Calculations on a Na-on-Hf substitution (Na_Hf) in Hf2Ti2Al3 in Cmmm (1 in every 8 substituted) with r2SCAN+D3(BJ)-ATM yield an energy of substitution of 3.1 eV.

Calculations on Cu4Pd2Co8NiPt in I4/mmm with PBEsol yield an enthalpy of formation of 0.1 eV/atom.

Calculations on a Ti-on-Zr substitution (Ti_Zr) (8-fold site) in Zr5Ir3 in P63/mcm (1 in every 20 substituted) with PBEsol yield an energy of substitution of -0.2 eV.

Calculations on SnSi3 in Imm2 with r2SCAN-L yield a calculated E_g of 0.4 eV.

With r2SCAN, we obtain for Ti3Ru3IrPt2Sn3 in Imm2 an enthalpy of formation of -0.6 eV/atom.

With PBEsol, we obtain for the (110) surface of Fe4CoAl in P4/mmm (7.9 Å film) a net magnetic moment μ of 1.8 μB per atom.

With r2SCAN, we obtain for a neutral vacant Se site (Va_Se) in Ba4BiSe2 in I41/amd (28-atom cell, chemical potentials of the pure elements) a formation energy E_f of 4.9 eV.

Calculations on Nb4Ru5Zn in P4/mmm with r2SCAN yield a mean atomic volume of 15 Å3/atom.